First-principles data

orthorhombic FeB₄(0 1 0) surface, 10.5 Å film by DFT (LDA) (remark: doubtful) => workfunction 6.00 eV
GeBi₂Te₄ (R3m), 2D sheet, 1 layer by LDA+SOC (remark: doubtful) => workfunction 5.36 eV
Hf4PtCd (C2/m), (100) surface, 22.6 Å film by DFT-r2SCAN => workfunction 4.19 eV
bcc Mo(0 0 1) surface, 9.4 Å film by r2SCAN+rVV10 => workfunction 3.90 eV; vs measured: work function = 4.53 eV (bcc, single crystal, (001) face)
CaF2-type PtGa₂(1 1 0) surface, 4.2 Å film by DFT-PBE => workfunction 4.47 eV
ThCr2Si2-type BaRh₂As₂(1 0 1) surface, 11.5 Å film by DFT-PBEsol => workfunction 4.12 eV
TaNbP2 (P-6m2), (11-20) surface, 5.0 Å film by DFT-r2SCAN => workfunction 4.42 eV
Cr (Im-3m), (111) surface, 7.3 Å film by WC => workfunction 4.28 eV; vs measured: Cr (Im-3m): work function = 4.6 eV (clean surface)
PdTe2 (P-3m1), (10-10) surface, 17.5 Å film by DFT-PBE => workfunction 4.71 eV
hcp Mn(0001) surface, 16.1 Å film by DFT-PBEsol (remark: doubtful) => workfunction 5.07 eV; vs measured: Mn (I-43m): work function = 4.1 eV (photoelectric)
Th2S3-type Ti₂O₃(1 0 0) surface (Pnma), 7.8 Å film by LDA+U => workfunction 4.57 eV; vs measured: Ti2O3 (R-3c): work function = 3.9 eV (single crystal, (10-12) face, UHV cleaved)
TaWO₄(1 0 0) surface (Cmmm), 7.0 Å film by DFT-PBE => workfunction 4.74 eV
Zr2N (P42/mnm), (001) surface, 6.5 Å film by DFT-PBEsol => workfunction 3.12 eV
C49 TiSi2 (Cmcm), (001) surface, 8.9 Å film by DFT-PBEsol => workfunction 4.53 eV; vs measured: TiSi2 (Fddd): work function = 3.95 eV
HfWN₂(112̄0) surface (P6̄m2), 7.3 Å film by DFT (LDA) => workfunction 3.44 eV
TaWSe4 (C2/m), sheet, 3 layers by PBE+D3(BJ) => workfunction 5.34 eV
Au₉HgSn₂(1 0 0) surface (C2), 8.7 Å film by DFT-PBE => workfunction 4.47 eV
RuTeSe(0 1 0) surface (Pmn2₁), 12.3 Å film by DFT-PBE => workfunction 4.62 eV
VNbO₄(1 0 0) surface (I4̄m2), 7.7 Å film by DFT-PBEsol => workfunction 4.44 eV
Co₃Au(1 1 1) surface (Pm3̄m), 8.4 Å film by DFT-PBE => workfunction 5.07 eV
PdSeS(0 1 0) surface (P2₁/c), 11.5 Å film by DFT-PBEsol => workfunction 4.77 eV
RuNiAl2 (P4/mmm), (110) surface, 10.5 Å film by DFT-PBEsol => workfunction 4.89 eV
MoNi3 (Pmmn), (100) surface, 8.5 Å film by PW91 => workfunction 4.81 eV
Pd3P (Pnma), (010) surface, 7.4 Å film by PW91 => workfunction 4.75 eV
Ni₂In₃(0001) surface (P3̄m1), 21.5 Å film by r2SCAN+SOC => workfunction 4.27 eV
VWN₂(1 0 0) surface (Imm2), 7.1 Å film by DFT-r2SCAN => workfunction 4.64 eV
FeCo2Si6 (P-3m1), (10-10) surface, 13.0 Å film by DFT-PBEsol (remark: doubtful) => workfunction 4.81 eV
Ge₂MoSiO₆, 2D sheet by rVV10 => workfunction 4.18 eV
hexagonal close-packed Ru(101̄0) surface, 9.4 Å film by DFT-PBE => workfunction 4.73 eV; vs measured: work function = 4.6 eV (single crystal, (10-10) face, recommended from several methods)
TaVN(1 0 0) surface (P4/nmm), 7.6 Å film by DFT-r2SCAN => workfunction 3.82 eV
HfZrC₂(112̄0) surface (P6̄m2), 10.0 Å film by DFT (LDA) => workfunction 3.75 eV
NbSe2, sheet by DFT-r2SCAN => workfunction 5.72 eV